Formula & Space group & Theory & Remark & Enthalpy of mixing ΔH$_{mix}$ from the Amm2 end members BAl$_{3}$Sb$_{2}$As$_{2}$ and BIn$_{3}$Sb$_{2}$As$_{2}$ [meV per atom] \\
\hline
BAlIn$_{2}$Sb$_{2}$As$_{2}$ & Amm2, No. 38 & GGA-PBE & doubtful: it includes the strain energy of another functional's geometry & -1.206 \\